(100)-oriented D022 TaPd3 surface (I4/mmm), 5.9 Å thick layer by r2SCAN+rVV10 (remark: doubtful: it includes the strain energy of another functional's geometry) -> E_surf 2.66 J/m2
(001)-oriented alpha-cristobalite silicon dioxide surface, 8.6 Å thick layer by HSE06@PBE -> electron affinity 3.61 eV; vs measured: SiO2 (amorphous): electron affinity 0.9 eV (298 K)
rock-salt tin monoselenide (Fm-3m) by r2SCAN -> cell parameter a 6.016 Å, mass density 6.031 g/cm3, mean nearest-neighbour distance 3.008 Å, minimum interatomic distance 3.008 Å; vs measured: a = 6.02 Å (cF8); SnSe (orthorhombic, Pnma): density 6.179 g/cm³ (300 K)
D019 Ti3Ga (P6_3/mmc), neutral V_Ga, in the titanium-rich limit, using a cell of 24 atoms by PBEsol (remark: doubtful) -> E_form 2.73 eV